Calculated properties

According to r²SCAN, Ni₂RhZn₃ (Cmmm, orthorhombic) has a shear modulus of 73.3 GPa, a Young's modulus of 193 GPa, a Poisson ratio of 0.32, a density of 9.47 g/cm³, a hydrostatic bulk modulus of 178 GPa and a universal anisotropy index of 1.9.
At the r²SCAN level, CdGaIO₆ (P-31c, trigonal) shows a shear modulus of 54.3 GPa, a Young's modulus of 143 GPa, a Poisson ratio of 0.32, a density of 6.17 g/cm³, a hydrostatic bulk modulus of 120 GPa and a universal anisotropy index of 0.72.
According to r²SCAN, Ho5Pd2In4 (Pbam) has a shear modulus of 38.9 GPa, a Young's modulus of 99.5 GPa, a Poisson ratio of 0.28, a density of 9.50 g/cm³, a hydrostatic bulk modulus of 74.8 GPa and a universal anisotropy index of 0.39.
According to r2SCAN+U, SrNi(SeO₄)₂ (R-3, rhombohedral) has a shear modulus of 35.7 GPa, a Young's modulus of 89.7 GPa, a Poisson ratio of 0.26, a density of 4.72 g/cm³, a hydrostatic bulk modulus of 58.5 GPa and a universal anisotropy index of 0.70.